Calculated properties

TcAl6CdAg8F32 (P-1) by r2SCAN => calculated band gap 1.6 eV
V12Cu5O30 (P-1) by r2SCAN+U => density 4.26 g/cm³, energy above competing phases 13 meV/atom
SnInO2 (R-3m) by r2SCAN => formation energy -1.4 eV per atom
CaRe2O8 (calcium perrhenate) (P-3m1) by r2SCAN+rVV10 => magnetic moment 0.0 μB per atom
RuAl2 (I4/mmm) by r2SCAN => bulk modulus 185 GPa
AlGa3Ba12Te2O24 (Pm) by r2SCAN+rVV10 => volume 15 Å³ per atom
BeCdSiS4 (I-4) by r2SCAN+rVV10 => density 3.30 g/cm³, energy above competing phases 26 meV/atom, cohesive energy 4.08 eV/atom
AlBiSe3 (Ama2) by r2SCAN+rVV10 => density 5.38 g/cm³, energy above competing phases 32 meV/atom, cohesive energy 3.56 eV/atom
LiSi2P3 (Cmc21) by r2SCAN => volume 19 Å³ per atom
AlPt4Mn3 (101) (P4/mmm) by RPA, on RPBE's structures => adsorption energy of H in the RPA -0.57 eV
SrHfO3 (strontium hafnate) (Pnma), (101) facet by r2SCAN+rVV10 => surface energy 1.5 J/m²
PbTlTi2Hf4B10 (P3m1) by r2SCAN => formation energy -0.9 eV per atom